DFT results

Q: What does HSE06 give for monoclinic LaBO3?
A: The calculated direct gap E_g^dir is 6.55 eV.

Task: estimate the PBEsol result for Mo2Co3Si Laves phase.
Answer: K_0 291 GPa

Task: estimate the HSE06 result for cubic ordered Mg0.75Zn0.25S [P-43m].
Answer: calculated direct gap E_g^dir 4.12 eV

Task: estimate the r2SCAN result for Ag4GeTe4 [Cmcm].
Answer: magnetic moment 0.00 μ_B/atom